Crystal  System  Theory  Remark  Quadrupole interaction constant C_Q of the ⁷¹Ga nucleus [MHz]
low-density a-InGaZnO4 (ρ = 5.24 g/cm³)  Ga atom (bonded to 4 O; 3.13 Å from the defect) at an O vacancy (charge 0; the missing O was bonded to 2 In and 1 Ga; nearest metals In at 2.4 Å, In at 2.5 Å, Ga at 3.1 Å, Ga at 3.4 Å and In at 3.5 Å)  HSE06 on r²SCAN geometries  such values missed their lab check; a learned potential made the glass; the sign means little, as η is near 1  -15.2